monoclinic HfSnO4 (space group P21/m, no. 11), (010) face, slab thickness = 3.5 Å; PBEsol (remark: doubtful: it includes the strain energy of another functional's geometry); surface energy: 0.99 J/m2
orthorhombic ordered Ta0.5Nb0.5WSe4 (space group Pmm2, no. 25), Nb_{W}⁰ defect (site 2 of 2), supercell size: 24 atoms; rev-vdW-DF2 (remark: doubtful); density of states within about 0.4 eV of the Fermi level: 0.521 states/eV per atom
ilmenite cadmium metastannate (space group R-3, no. 148); PBEsol; calculated band gap: 1.04 eV [observed: band gap 3.07 eV (ilmenite)]
trigonal TiMo7N8 (space group P3m1, no. 156), H_{i}⁰ defect, supercell size: 32 atoms; r2SCAN; largest shift of a host atom: 0.112 Å
monoclinic ordered BiBr0.5I2.5 (space group Cm, no. 8), sheet, number of layers: 1; PET-OMAD-S+D3(BJ) (machine-learned potential); formation energy: -0.73 eV/atom
orthorhombic FePtNi2 (space group Pmmm, no. 47), (110) face, slab thickness = 4.2 Å; PBEsol; density of states within about 0.2 eV of the Fermi level: 1.066 states/eV per atom; spin polarisation near the Fermi level: -58.11 %; largest spin moment on one atom: 2.984 μB
monoclinic ordered Ga0.2Al0.4In0.4Sb (space group Cm, no. 8); PET-OMAD-S (machine-learned potential); shear modulus (Hill average): 23.25 GPa; Young's modulus (Hill average): 59.56 GPa; highest zone-centre vibration of the computed cell: 303.1 cm⁻¹; energy of mixing from GaAl4Sb5 and GaIn4Sb5 in the Imm2 structure: 3.314 meV/atom; Poisson's ratio (Hill average): 0.281; Vickers hardness (empirical estimate): 3.511 GPa
rhombohedral GaBSb2 (space group R3m, no. 160), (11-20) face, slab thickness = 8.0 Å; PET-OMAD-S (machine-learned potential); surface energy: 0.52 J/m2
rhombohedral AlCu (space group R-3m, no. 166), (10-10) face, slab thickness = 4.8 Å; PBEsol; work function: 4.29 eV
trigonal In3AlGa2N6 (space group P31m, no. 157); PET-OMat-S (machine-learned potential); formation energy: -0.31 eV/atom
B2 cesium bromide; PBE; volume: 42.4 Å³/atom
hexagonal molybdenum mononitride (MoN) (space group P63/mmc, no. 194), Bi_{Mo} defect (site 1 of 2), 1 of 16 replaced; LDA; lattice constant a: 2.855 Å; lattice constant c: 11.35 Å; mean distance from the doped site to its 6 nearest neighbours: 2.356 Å; change in volume per atom: 3.757 %